{"formula": "Fe4Co", "sg": "No. 12", "xc": "LDA", "mean density of states in a window of roughly ±0.2 eV centred on EF [states/eV per atom]": 0.907, "spin polarisation of the electronic states near the Fermi level [%]": 10.90, "max. atomic spin moment ms [μ_B]": 2.358}
{"formula": "V10NbW", "sg": "C2/m", "case": "Immm order", "xc": "r2SCAN", "lattice parameter along the a axis [Å]": 8.570, "lattice constant b [Å]": 6.066, "c [Å]": 6.758, "density ρ [g/cm³]": 7.834, "mean nearest-neighbor separation [Å]": 2.549}
{"formula": "As7PS12", "sg": "Pm", "xc": "HSE06+D3", "calculated minimum direct energy gap [eV]": 1.925}
{"formula": "Au2Si", "sg": "No. 225", "xc": "PET-OMat-S (machine-learned potential)", "volume per atom [Å^3/atom]": 18.5}
{"formula": "Cr3SiP", "sg": "No. 63", "xc": "PBEsol", "volume per atom [Å^3/atom]": 12.8}
{"formula": "C2H7N3S2", "sg": "No. 2", "case": "external pressure of 1 GPa", "xc": "PBEsol+D3", "remark": "doubtful", "direction-averaged hole mass mh (harmonic mean) [m₀]": 4.103}
{"formula": "Sc3RhNi2Ge3", "sg": "No. 38", "xc": "r2SCAN", "ΔEf [eV per atom]": -0.89}
{"formula": "CScMo", "sg": "No. 156", "xc": "PET-OMat-S (machine-learned potential)", "ΔEf [eV per atom]": -0.26}
{"formula": "PtCoNi2Al4", "sg": "Amm2", "xc": "OFR2", "mean density of states in a window of roughly ±0.2 eV centred on EF [states/eV per atom]": 0.428, "spin polarisation of the electronic states near the Fermi level [%]": -7.30, "max. atomic spin moment ms [μ_B]": 0.654}
{"formula": "ZnV2S6", "sg": "No. 12", "xc": "HSE06+D3(BJ)", "calculated energy band gap [eV]": 0.00}
{"formula": "Ti8Re", "sg": "No. 139", "xc": "PBEsol", "softest optical mode frequency at q = 0 (negative if unstable) [cm⁻¹]": -91.78}
{"formula": "HgZn4S2Te3", "sg": "Cm", "case": "-0.75% biaxial strain in the (001) plane", "xc": "CHGNet 0.3.0+D3(BJ) (machine-learned potential)", "volume per atom [Å^3/atom]": 25.6}